Task: estimate the HSE06 at r²SCAN's lattice result for the hydrogen-aluminum pair (H_i–Al_Si) in beta-silicon nitride (charge 0, C1 symmetry, local vibrational mode: the 2nd highest of 5, a bend or wag of H across its bond to N).
Answer: harmonic vibrational frequency 1387 cm⁻¹

Q: What does optB88-vdW//rev-vdW-DF2 give for the HF/TiSi2(021) adsorption system (C49 phase, Si outermost layer, axes ordered a < c < b) (remark: the same calculation in rev-vdW-DF2 missed its lab check)?
A: The E_ads (negative if bound) is -0.27 eV.

Q: What does scalar-relativistic r²SCAN give for an isolated pair of neutral Zn and Cd atoms (lowest electronic state found, positive if the Cd end is positive)?
A: The net electric dipole at a pair distance of 2.4 Å is -0.04 D, the net electric dipole at a pair distance of 2.6 Å is -0.03 D, the net electric dipole at a pair distance of 2.8 Å is -0.02 D and the net electric dipole at a pair distance of 3 Å is -0.02 D.

Task: estimate the ωB97M-V without VV10//ωB97X-D3(BJ) result for gaseous SiMe3(O2CH) (name: (formato)trimethylsilane) (remark: not checked against measurements).
Answer: mean static electronic polarizability ⟨α⟩ 12.0 Å³

Task: estimate the r²SCAN + spin-orbit coupling result for Bi2Te3-type indium(III) telluride (No. 166) (geometry optimized at the r²SCAN level) (remark: without dispersion, so weakly bound layers or chains may lie too far apart).
Answer: ballistic conductance per unit area across the (0001) plane 0.181 ×10¹⁵ S/m², ballistic conductance per unit area across the (10-10) plane 0.107 ×10¹⁵ S/m², ballistic conductance per unit area across the (11-20) plane 0.106 ×10¹⁵ S/m² and ballistic conductance per unit area across the (10-11) plane 0.109 ×10¹⁵ S/m²

Task: estimate the DFT-PBEsol result for Lu4PdGa12 (No. 229) (geometry optimized at the r²SCAN level).
Answer: ballistic conductance per unit area across the (001) plane 0.255 ×10¹⁵ S/m², ballistic conductance per unit area across the (110) plane 0.253 ×10¹⁵ S/m² and ballistic conductance per unit area across the (111) plane 0.257 ×10¹⁵ S/m²

Q: What does r²SCAN+rVV10//rev-vdW-DF2 give for the reaction Ru(acac)* → Ru* + acac* on Ru(10-11) (acac: acetylacetonate) (remark: this method puts whole depositions too far uphill; close to its periodic image, so may depend on the cell's size)?
A: The reaction energy with each species adsorbed separately is -0.31 eV.

Task: estimate the r²SCAN ΔSCF on r²SCAN+rVV10 geometries result for a Cl atom (bonded to Ti of the surface; one of 2 alike) of the adsorbed product of the step HfCl3* → HfCl2* + Cl* (earlier: HfCl4 dissociates at its bond to Cl) on TiO2(101) (anatase, clean surface) (adsorbate coverage of 0.86 per nm²) (remark: not checked against measurements; the product may have lower forms).
Answer: Cl 2p3/2 BE shift (reference: Cl attached to Hf in HfCl4 vapor) -3.07 eV, initial-state contribution to the chlorine 2p3/2 chemical shift from chlorine bonded to hafnium in HfCl4 vapour -1.31 eV and Cl 2p3/2 core-level shift minus its initial-state part, relative to Cl bonded to Hf in gas-phase HfCl4 -1.76 eV